Calculated properties

[DFT (PBEsol)] Hg5ZnSe5Te (Pmm2): volume = 28.8 Å³/atom
[DFT-LDA] PSnF7 (P-1, #2): volume = 11.5 Å³/atom
[DFT-LDA] SnInAg (F-43m, #216): volume = 23.1 Å³/atom
[DFT (PBEsol)] Ga3PdCa2 (Fmmm, #69): volume = 20.4 Å³/atom